Simulation summary

DFT-r2SCAN predicts that double perovskite Ca<sub>3</sub>O<sub>6</sub>Te has a formation energy per atom of -2.62 eV/atom.